DFT results

interstitial O near the interface of amorphous Al2O3 on monolayer MoS2, 0.2 Å into the monolayer MoS2 from interface 1, bonded to 1 S at charge 0, bonded to 1 Al + 1 S at charge -2; HSE06+D3(BJ) (remark: one site in one model; this method missed its lab check); isotropic hyperfine coupling constant A_iso of the 95Mo nucleus with the most spin density, charge state -1 6.4 MHz
hydroxylated α-Al₂O₃(0001) slab bearing 15.3 bridging OH per square nanometer of surface, band of the bend of CH bonded to two C and Ru (mixed with the bend of OH bonded to two Al; the 5th highest in wavenumber of 5 such; 6 modes per cell) at the reacting site after the step O-H* + RuCp2 → O-Ru(C5H5)* + CpH, in-plane cell area of 1.4 nm²; r2SCAN+rVV10 (remark: such values missed their lab check in r2SCAN+rVV10; the product may have lower forms); intensity-weighted centroid of the harmonic frequencies 813 1/cm; harmonic freq. (deuterated, H → D) 676 1/cm
bond scission in adsorbed HfNBr yielding HfBr* + N* on the Hf/N termination of HfN(100); rev-vdW-DF2 (remark: this method puts whole depositions too far uphill); energy of reaction with all species adsorbed separately 2.90 eV
C1 Si1 (space group F-43m), Si-site Al at a perfect (undissociated) screw dislocation, Burgers vector 1/2⟨110⟩, line along ⟨110⟩, core structure: glide set, reconstructed with a double period, one defect per 12.3 Å of line; dielectric-dependent r2SCAN hybrid on r2SCAN geometries (remark: the same calculation in r2SCAN missed its lab check in Si); binding energy to the dislocation in charge state -1 (positive = attractive) 0.56 eV
gas-phase reaction ReCl₅ + HI → ReCl₄I + HCl; transition-state theory with Eckart tunneling on PBE0-D3(BJ)//ωB97X-D3(BJ) (ωB97X-V for some structures) (remark: the same calculation in ωB97M-V missed its lab check on rates; strong spin-orbit coupling is left out); log₁₀ of the rate coefficient in cm³ molecule⁻¹ s⁻¹ at 100 °C in the high-pressure limit -14.3; log₁₀ of the rate coefficient in cm³ molecule⁻¹ s⁻¹ at 200 °C in the high-pressure limit -14.0; log₁₀ of the rate coefficient in cm³ molecule⁻¹ s⁻¹ at 300 °C in the high-pressure limit -13.8; log₁₀ of the rate coefficient in cm³ molecule⁻¹ s⁻¹ at 400 °C in the high-pressure limit -13.6
hydroxylated (-111) face of monoclinic-phase HfO₂ with singly coordinated OH at 2.3 nm⁻² and bridging OH at 2.3 nm⁻², band of the Hf-O stretch of OH bonded to two Hf (the lower in wavenumber of 2 such; one mode per cell) at the reacting site after the step O-HfCl3* + H2O → O-HfCl2(OH)* + HCl (earlier: HfCl4 binds at O-H and loses Cl as HCl), in-plane cell area of 1.3 nm²; rev-vdW-DF2 (remark: such values missed their lab check in r2SCAN+rVV10; the product may have lower forms; less sure, as it couples to atoms that were held); harmonic vibrational wavenumber ν̃ 420 1/cm
γ-InSe (R3m) with Ge on 2% of the In sites (3.4×10²⁰ cm⁻³), bulk layered crystal, periodic array of neutral dopants, site beside 3 Se and 1 In (in its layer's upper half, along z), at the undoped r2SCAN+rVV10 lattice, site symmetry 3m, no spin-orbit coupling; r2SCAN on r2SCAN+rVV10 geometries (remark: not checked against measurements; another form is close in energy, and other methods may prefer it; its carriers are neither clearly free nor bound); CB group velocity divided by that of the pristine host, corrected for supercell folding and taken at the level one electron per impurity atom would reach 0.95; fraction of spectral weight remaining in the unfolded conduction band at the one-electron-per-dopant filling level 94 %; relative Ge weight in conduction-band states at the one-electron-per-dopant filling level 1.4 %; site-projected conduction-band weight (replaced atom, before doping, at the level reached with one electron per dopant) 0.8 %
otherwise uncovered (110) surface of InAs, reaction AsH2* + H* → AsH* + H2(g) (elimination from an adsorbed fragment; the group's H leaves with the other site's H, and its As atom bonds to that site) at two bonded surface atoms (In-AsH2 and As-H), A = 1.57 nm² per surface cell; r2SCAN+rVV10 (remark: the surface rearranged as it relaxed); zero-point correction to the activation barrier -0.10 eV; zero-point vibrational energy (ZPVE) correction to the reaction energy for forming the separated products -0.11 eV
reaction of Pt(acac)2 with BCl₃ in the gas phase to give Pt(acac)Cl and BCl₂OC(CH₃)(CHC(CH₃)(O)), acac: acetylacetonate; transition-state theory with Eckart tunneling on ωB97M-V//ωB97X-D3(BJ) (remark: not checked against measurements; the pair may be trapped as a complex); base-10 logarithm of the high-pressure-limit probability of reaction per collision at 100 °C -8.5; base-10 logarithm of the high-pressure-limit probability of reaction per collision at 200 °C -7.9; base-10 logarithm of the high-pressure-limit probability of reaction per collision at 300 °C -7.5; base-10 logarithm of the high-pressure-limit probability of reaction per collision at 400 °C -7.2
a shorted capacitor of polar (Pca21) Hf0.5Zr0.5O2 (001) between Ti-ended TiN(111) electrodes, 8 cation planes thick, ordered alloy, rock-salt TiN strained to fit the film, abrupt single-domain model, polarization counted from cubic fluorite, with 1/2 O added and 1/2 H added for each outermost cation at its top interface, polarized toward the top interface, at the interface that the polarization points toward; r2SCAN+rVV10 (remark: not checked against measurements; the film reconstructed here); interface distance d from the film's terminal cations to the electrode's first atomic layer 2.71 angstrom; electrode rumpling (first atomic layer) 0.21 angstrom; Q_Bader/A of the electrode's nearer half 9.10 e/nm²; average atoms-in-molecules (AIM) charge q(H) of the film's outermost hydrogen -0.59 e; average atoms-in-molecules (AIM) charge q(O) of the film's outermost oxygen -1.40 e; max. height of film H above the film's terminating cation layer 0.54 angstrom
Si–N bond scission by aqueous HF/H₃PO₄ in the SiN_x model cluster Si(NHSiH₃)₂(NH₂)-NHSiH₃, 3 more waters included explicitly, 1 mol dm⁻³ etchant with its components already associated, proceeds associatively; LC-ωPBE-D3(BJ)/SMD//B3LYP-D4 (remark: this method missed its lab check); Gibbs energy change ΔG for forming the prereaction complex from the separated reactants at 25 °C -15.9 kJ mol⁻¹; first transition-state free energy with respect to infinitely separated reactants (silicon–fluorine bond formation and hydrogen transfer, 25 °C) 20.5 kJ mol⁻¹; ΔG for forming the first intermediate, an adduct, from the separate reactants at 25 °C -45.7 kJ mol⁻¹; G(TS2) − G(separated reactants) for H transfer at 25 °C -44.0 kJ mol⁻¹; ΔG(separated reactants → adduct Int2) at 25 °C -49.4 kJ mol⁻¹; Gibbs free energy of TS3 (Si-N bond cleavage) relative to the separated reactants at 25 °C -23.7 kJ mol⁻¹
Hf1 O4 Zr1 (space group Pc), Hf-site Rh, spin-polarized, total moment 0 μB at charge state -1 and 1 μB at charge state -2; HSE06 hybrid DFT (remark: the host also self-traps holes; such barriers missed their lab check, and real ones can be far lower); classical hole capture barrier at charge -2 from the configuration coordinate diagram 1.30 eV; Marcus barrier for hole capture in charge state -2 0.78 eV